First-principles data

The (100) face of monoclinic PdAu₂Zn₆ (C2/m) (16.7 Å thick layer) was studied in PET-MAD-S 1.6 (machine-learned potential), where its surface energy equals 1.16 J/m2.